First-principles data

In the lab, Na5Al3F14 (P4/mnc) shows a formation enthalpy of -7581.4 kJ/mol (chiolite, single crystal, 298.15 K, solid-electrolyte emf). Na5Al3F14 (P4/mnc, no. 128) was studied in HSE, where its enthalpy of formation equals -3.39 eV per atom.
Within LAK, ZnS2 (Pa-3) is found to have an enthalpy of formation of -0.54 eV per atom.
Within GGA-PBE, KSb5S8 (Pc, no. 7) is found to have an enthalpy of formation of -0.41 eV per atom.
GdAg2 (I4/mmm) was studied in r²SCAN, where its enthalpy of formation equals -0.24 eV per atom.
Measurements on MgS (Fm-3m) find a formation enthalpy of -346 kJ/mol (298.15 K). Within HSE06+D3, rock-salt MgS is found to have an enthalpy of formation of -1.71 eV per atom.
As measured, ZnGeP2 (I-42d) has a formation enthalpy of -96.7 kJ/mol. Within r²SCAN, chalcopyrite ZnGeP2 is found to have an enthalpy of formation of -0.29 eV per atom.
Within vdW-DF2, Rb2CuVS4 (Fddd, no. 70) is found to have an enthalpy of formation of -1.21 eV per atom.
Within GGA-PBEsol, AlB2-type LuB2 (P6/mmm) is found to have an enthalpy of formation of -0.74 eV per atom.
Within r²SCAN, CdP4 (P21/c, no. 14) is found to have an enthalpy of formation of -0.14 eV per atom.
As measured, PbWO4 (I41/a) has a formation enthalpy of -1121 kJ/mol (298 K). tetragonal PbWO4 was studied in revPBE, where its enthalpy of formation equals -1.83 eV per atom.
haydeeite (Cu3Mg(OH)6Cl2) was studied in LAK, where its enthalpy of formation equals -1.30 eV per atom.
Within RPBE, spinel ZnCr2S4 is found to have an enthalpy of formation of -0.73 eV per atom.